DFT results

| formula | symmetry | case | method | remark | result |
|---|---|---|---|---|---|
| SiMe3(OH) adsorbed on bare Co(0001) | - | coverage 1.19 per nm², intact | r2SCAN+rVV10 | - | shortest bond from adsorbate O to surface Co 2.12 Å; largest change in Si-O bond length on adsorption 0.040 Å; largest change in Si-C bond length on adsorption -0.013 Å |
| amorphous InGaZnO_x (In/Ga/Zn molar ratio 1/2/1) | - | 99 O atoms, melt-quench model no. 3, without defects | DFT-r2SCAN | such values missed their lab check; a learned potential made the glass | mean size of the quadrupole coupling C_Q of ¹⁷O (over all) 4.03 MHz; mean size of the quadrupole coupling C_Q of ¹⁷O (over the 61 bonded to 3 metals) 4.89 MHz; mean size of the quadrupole coupling C_Q of ¹⁷O (over the 38 bonded to 4 metals) 2.64 MHz |
| W(CH3)2(ads) → W(CH2)(CH3)(ads) + H(ads) on the W(110) surface | - | - | harmonic transition-state theory on optB88-vdW//rev-vdW-DF2 | the same calculation in rev-vdW-DF2 missed its lab check on barriers | log10 of the forward rate constant in s⁻¹ (200 °C) 9.7; log10 of the forward rate constant in s⁻¹ (300 °C) 10.3; log10 of the forward rate constant in s⁻¹ (400 °C) 10.8; log10 of the backward rate constant in s⁻¹ (300 °C, per site at unit coverages) 8.6 |
| (0001) face of bare ruthenium | - | ordered monolayer of the thiol C11H22S (R-SH → RS* + ½ H2, R = undec-10-enyl), surface density 3.97 molecules per nm², 1 in each cell | r2SCAN+rVV10 on rev-vdW-DF2 geometries | not checked against measurements | reaction energy per molecule (from the uncoated surface and the gas, negative if favourable) -3.22 eV; work function of the uncoated surface 5.17 eV |
| α-quartz SiO2 | P3221 | interstitial O, charge +1, spin 1/2, about C1 symmetry, nucleus: Si with 4 O at 1.60 to 1.64 Å, 3.92 Å from the atom with the most spin | DD-PBE0 on HSE06 geometries | - | net spin on the atom (in its Voronoi cell) 0.000 electrons |
| aqueous oxidation of the Ge-Si bond of GeH2(SiH3)-SiH3 (a cluster model of SiGe) by peracetic acid with HF | - | +3 explicit H2O, [preassociated etchant] = 1 M, one-step oxidation | LC-ωPBE-D3(BJ)/SMD//B3LYP-D4 | this method missed its lab check; ωB97M-V's barriers for Ge and SiGe are far above those from measured etch rates | Gibbs energy barrier at 25 °C (largest rise from the reactants or any minimum reached first) 128.9 kJ/mol; log10 of the Eyring rate per bond in s⁻¹ (25 °C, 1 mol/L of preassociated etchant) -9.8 |
| scission of surface-bound IrCl(CO)2 into surface-bound IrCl(CO) and CO on Ir(111) | - | - | r2SCAN+rVV10//rev-vdW-DF2 | the same calculation in rev-vdW-DF2 missed its lab check | activation barrier from the adsorbed reactant 0.40 eV |
| He + Br system (two neutral atoms in free space) | - | lowest-energy state found, zero impact parameter, as a function of c.m. collision energy | scalar-relativistic PBE0 | not checked against measurements | distance of closest approach (at 1 eV) 1.806 Å; distance of closest approach (at 3 eV) 1.493 Å; distance of closest approach (at 10 eV) 1.148 Å; distance of closest approach (at 30 eV) 0.857 Å; distance of closest approach (at 100 eV) 0.608 Å; distance of closest approach (at 300 eV) 0.4056 Å |
| diamond (carbon) | - | B_C-Be_C pair, charge 0, nearly C3v symmetry, atom: the defect's Be, with 3 C and 1 B as neighbours | DFT-r2SCAN | - | on-site force constant (stiffest axis, with all other atoms held) 30.8 eV/Å²; on-site force constant (middle axis, with all other atoms held) 22.0 eV/Å²; on-site force constant (softest axis, with all other atoms held) 9.13 eV/Å² |
| K + Mo system (two neutral atoms in free space) | - | zero of energy at infinitely separated atoms, lowest electronic state obtained | scalar-relativistic ωB97M-V | not checked against measurements | interaction energy (2 Å apart) 2.887 eV; interaction energy (2.2 Å apart) 1.322 eV; interaction energy (2.4 Å apart) 0.377 eV; interaction energy (2.6 Å apart) -0.223 eV; interaction energy (2.8 Å apart) -0.589 eV; interaction energy (3 Å apart) -0.786 eV |
| a-In-Ga-Zn-O (In:Ga:Zn = 5:1:6) containing an O_i defect | - | q = -1, O bound to Zn (2.07 Å), In (2.15 Å) and In (2.19 Å) | DFT-r2SCAN | a learned potential made the glass | Bader charge of that O -0.91 e |
| the gas-phase dissociative electron attachment e⁻ + YHCl2 → YCl2 + H⁻ | - | - | ωB97M-V//ωB97X-D3(BJ) | not checked against measurements | thermochemical threshold energy at 0 K 2.32 eV |
| glassy InGaZnO4 | - | Zn atom (bonded to 4 O at 1.92 to 2.12 Å), melt-quench model no. 5, without defects | DFT-r2SCAN | such values missed their lab check; a learned potential made the glass | quadrupole coupling C_Q of ⁶⁷Zn 22.3 MHz; field-gradient asymmetry η 0.62 |
| HfO2/Si(001) interface | - | O atom (bonded to 3 Hf at 2.01 to 2.18 Å; 3.7 Å from the defect's centre; 3.1 Å into the amorphous HfO2 from the interface) at an O vacancy (charge +1; spin moment 1 μB; 0.9 Å into the amorphous HfO2 from the interface) in a stack | HSE06 ΔSCF | atoms' shifts narrowly missed their lab check; one small model of the interface; the mean of any spin-split line | core-level O 1s binding-energy shift (relative to the same atom without the defect) 0.36 eV |
| amorphous In-Ga-Zn oxide (In:Ga:Zn = 4:2:3) | - | O atom (bonded to 2 In, 1 Ga and 1 Zn at 1.84 to 2.61 Å), defect-free, quenched sample 2 | DFT-r2SCAN | such values missed their lab check; a learned potential made the glass | quadrupole coupling C_Q of ¹⁷O 3.77 MHz; field-gradient asymmetry η 0.56 |
| amorphous Ga-Zn oxide (Ga:Zn = 5:1) | - | O atom (bonded to 2 Ga and 1 Zn; 3.90 Å from the defect) at an O vacancy holding one H (charge +1; as H on metal; the missing O was bonded to 3 Ga; nearest metals Ga at 1.8 Å, Ga at 2.2 Å, Ga at 2.4 Å, Ga at 3.3 Å and Ga at 3.5 Å) | DFT-r2SCAN | not checked against measurements; a learned potential made the glass; without the cell's charged background, about 0.2 eV higher per unit of positive charge; with the core hole its sign may differ | initial-state O 1s binding-energy shift (relative to its element's mean in the defect-free film) 0.14 eV; initial-state O 1s binding-energy shift (relative to the same atom without the defect) -0.02 eV |
| regular O atom near the interface of an amorphous Al2O3 film on a bixbyite In2O3(001) surface | - | 3.1 Å into the amorphous Al2O3 from interface 2, total charge +1, reaction: O-H → H on another O, sought towards the channel's middle | r2SCAN + transition-state theory with a kT/h prefactor | one path at one site in one model; may include a change elsewhere in the stack; an end point may not be fully relaxed; not checked against measurements | log10 of the zero-point-corrected forward rate per second (at 125 °C) 8.2; log10 of the zero-point-corrected forward rate per second (at 400 °C) 10.4 |
| Al(CH2CHCH2)(N(CH3)2)2 adsorbed on Al/Rh-terminated RhAl(110) | - | - | optB88-vdW//rev-vdW-DF2 | the same calculation in rev-vdW-DF2 missed its lab check on binding energies | harmonic free energy of adsorption at 10 Pa (200 °C) -1.54 eV; harmonic free energy of adsorption at 10 Pa (300 °C) -1.18 eV; harmonic free energy of adsorption at 10 Pa (400 °C) -0.83 eV |
| wurtzite GaN with 16.7% In on the cation sublattice | - | unstressed, disorder represented by a single Ga40In8N48 quasirandom cell | r2SCAN+rVV10 | the same calculation in HSE06 missed its lab check | calculated band gap (counting any defect levels) 1.78 eV |
| the reaction CCHCHCHCC* + O* → CCCHCHCC* + OH* on Mo(111) | - | - | optB88-vdW//rev-vdW-DF2 | the same calculation in rev-vdW-DF2 missed its lab check | activation barrier from the separately adsorbed reactants 1.52 eV |
| amorphous Al2O3 surface with an OH density of 7.2 nm⁻² | - | reaction O-H* + Ru(EtCp)2 → O-Ru(EtCp)* + EtCpH (Ru(EtCp)2 = bis(ethylcyclopentadienyl)ruthenium) at a full inhibitor layer of aniline (bound by aniline + OH* → C6H6N* + H2O; 4.5 per nm²), less one molecule per cell,, slab cell with a surface area of 1.11 nm² | HSE06-D3(BJ)//r2SCAN+rVV10 | not checked against measurements; a surface atom is drawn up, over an unknown barrier; from a constrained structure, not a true saddle; one patch of a glass that a learned potential made; the slab has a lower form | transition-state energy (relative to the separated reactants) 4.27 eV; shift of the transition-state energy by the inhibitor (inhibited less uninhibited surface, each at its best site) 3.31 eV |
| hydroxylated m-HfO2(-111) with terminal and bridging OH coverages of 2.3 and 2.3 nm⁻² | - | surface Hf atom (bonded to 6 O, and to F of the adsorbate; 1.9 Å below the adsorbate-free surface's top heavy atom) beside intact adsorbed hexafluoroacetylacetone (enol), surface coverage 0.76 nm⁻² | r2SCAN ΔSCF on r2SCAN+rVV10 geometries | its lab check passed, but had no case like this; its calibration, in a metal, may not carry over; at best metastable, as a reacted form is lower; a bond of the surface opens; less sure for a transition metal in a compound | core-level Hf 4f7/2 binding energy (from the vacuum level of the adsorbate-free surface, calibrated to one measured line) 21.54 eV |
| gas-phase dissociative electron attachment e⁻ + GeMeF3 → GeMeF2⁻ + F | - | - | CCSD(T)//ωB97X-D3(BJ) | not checked against measurements | thermochemical threshold energy at 0 K 3.14 eV |
| clean Si-Co-Si trilayer-terminated CoSi2(111) with adsorbed SiH2 | - | undissociated, 0.91 molecules/nm² | vdW-DF2 | not checked against measurements | adsorption energy (negative if bound) -2.60 eV |